Calculated properties

Compound, Symmetry, Case, Functional, Remark, Result
ruthenium metal (Ru), "P6_3/mmc, no. 194", "isotropic in-plane tensile strain, (11-20) orientation, out-of-plane lattice spacing optimized", r²SCAN, past the first instability in r2SCAN, volume change (at 8% biaxial strain) 12.2 %; volume change (at 10% biaxial strain) 15.4 %; volume change (at 12% biaxial strain) 18.5 %; volume change (at 14% biaxial strain) 21.4 %; volume change (at 15% biaxial strain) 22.7 %; volume change (at 16% biaxial strain) 21.9 %
the reaction N2H4* → NH2NH* + H* on Rh(211) precovered with 1.7 (MeCp) per nm², -, 1.78 nm² cell, rev-vdW-DF2, this method missed its lab check on clean surfaces' barriers; the layer has a lower arrangement that the search missed; any barrier to entering the layer is left out, energy of the transition state relative to the gas-phase reactant -0.85 eV
gas-phase abstraction Pt(CH3)3Cp + OH → Pt(CH2)(CH3)2Cp + H2O, -, -, ωB97X-D3(BJ), -, reaction entropy at 298 K and 1 bar 12.4 J/(mol K)
aqueous species Ce(C6H5O7)(H2O)5⁺, -, "dodecahedral, singlet, ligand bound by 1 alcohol O and 2 carboxyl O, protonated at carboxyl O; ligand, in any protonation state: citrate", B3LYP-D4/C-PCM with no outer waters, -, O-H bond length of the most positive H 0.971 Å; zero-point energy 621.6 kJ/mol; coordination number of Ce 8
gas-phase reaction Mo(MeCp)(CO)(NO) + Si(OH)3(Si(OH)3) → Mo(Si(OH)3)2(MeCp)(CO)(NO), -, "second reactant: a molecular model of an oxygen vacancy, which is an Si-Si bond; surface modeled: silica", ωB97X-D3(BJ), -, reaction entropy at 298 K and 1 bar -234.1 J/(mol K); zero-point contribution to the reaction enthalpy 13.7 kJ/mol
amorphous HfO2/amorphous InGa3Zn2O8 heterostructure, -, "O vacancy with added H (charge +3; 4.2 Å into the amorphous InGa3Zn2O8 from the interface; nearest its centre are H at 0.0 Å, O at 1.0 Å and Ga at 2.4 Å) in a stack", PBEsol on HSE06 geometries, atoms' shifts narrowly missed their lab check; one small model of the interface; includes a wider rearrangement of the stack; atoms move off their sites; the passivant doesn't stay bonded at the defect, "initial-state O 1s binding-energy shift caused by the defect (one atom 1.0 Å from the defect's centre) 1.63 eV; initial-state Ga 2p binding-energy shift caused by the defect (one atom 2.4 Å from the defect's centre) 0.94 eV; initial-state O 1s binding-energy shift caused by the defect (one atom 2.4 Å from the defect's centre) 0.63 eV; initial-state Zn 2p binding-energy shift caused by the defect (one atom 2.5 Å from the defect's centre) 0.60 eV; initial-state O 1s binding-energy shift caused by the defect (one atom 2.5 Å from the defect's centre, the lower in value of 2 sorts there) 0.36 eV; initial-state O 1s binding-energy shift caused by the defect (one atom 2.5 Å from the defect's centre, the higher in value of 2 sorts there) 0.87 eV"
amorphous In-Ga-Zn oxide (In:Ga:Zn = 5:1:3), -, "H atom (neighbours In at 1.79 Å (which has 4 O), In at 2.08 Å (5 O); nearest O at 2.77 and 2.84 Å) at an O vacancy holding two H (charge +2; as one H on metal and a hydroxyl; the missing O was bonded to 2 In, 1 Ga and 1 Zn; nearest metals In at 2.2 Å, Zn at 2.2 Å, In at 2.3 Å, Ga at 2.3 Å and In at 3.4 Å)", LAK on r2SCAN geometries, "such values missed their lab check, which had only other elements; a learned potential made the glass", quadrupole coupling C_Q of ²H 0.064 MHz; field-gradient asymmetry η 0.11
fluorite calcium difluoride, -, Co_i center, HSE06, a lower state may be missing; a further charge may be stable; this method missed its lab check, lowest stable charge -3 e